| Compound | Symmetry | Case | Theory | Remark | Result |
|---|---|---|---|---|---|
| Zr4NbPd3 | - | (110) film, about 7 Å thick, with Ni for the outermost Pd | DFT-PBEsol | - | work function 3.9 eV |
| Nb2MoNi | P4/mmm | (110) surface, 4.5 Å film | MACE-MPA-0 (machine-learned potential) | - | surface energy 2.0 J/m² |
| VRh3 | Pm-3m | Cu substituting for V, 1 in 8 | DFT (r2SCAN) | - | lattice constant a 3.772 Å; mean distance from the doped site to its 12 nearest neighbours 2.691 Å; change in volume per atom -0.116 % |
| KAgO2 | Pmmm | neutral Ag vacancy, 32-atom cell | hybrid DFT (HSE06) | doubtful | theoretical widest gap near the Fermi level 0.890 eV |
| CuRhYLa | - | (110) thin film, slab thickness of about 10 Å | hybrid DFT (HSE06) | - | work function 2.7 eV |
| orthorhombic Cd<sub>2</sub>MgSSe<sub>2</sub> (100) surface | Cmc2<sub>1</sub>, orthorhombic | film thickness 18.9 Å | DFT (r2SCAN) | - | theoretical smallest direct gap 2.254 eV |
| SrPtZn | Pnma | Cd substituting for Zn, 12.5% Cd | DFT-PBEsol | - | density of states within about 0.4 eV of the Fermi level 0.332 states/eV per atom |
| Y4Ir3Cu | P4/mmm | - | DFT (r2SCAN) | - | lattice constant a 3.396 Å; lattice constant c 14.02 Å; density 10.22 g/cm³; mean distance to the nearest neighbour 2.954 Å; mean distance from Cu to its 14 nearest neighbours 3.197 Å |
| BaMgBiF | P4/nmm | - | DFT-PBEsol | without LO-TO splitting | highest zone-center phonon 267 cm⁻¹ |
| Ba4SrZn5 | P4/mmm | (110) surface, 8.4 Å film | DFT-PBEsol | - | density of states within about 0.2 eV of the Fermi level 0.902 states/eV per atom |
| orthorhombic Al<sub>3</sub>In<sub>2</sub>PSb<sub>4</sub> | Imm2, orthorhombic | V<sub>Al</sub><sup>0</sup> (site 2 of 3), 50-atom cell, chemical potentials of the pure elements | DFT-PBEsol | - | formation energy 2.7 eV |
| monoclinic Ga<sub>5</sub>N<sub>2</sub>As<sub>3</sub> | C2, monoclinic | V<sub>As</sub><sup>0</sup> (site 1 of 2), 30-atom cell, chemical potentials of the pure elements | r²SCAN+D3(BJ) | - | formation energy 3.6 eV |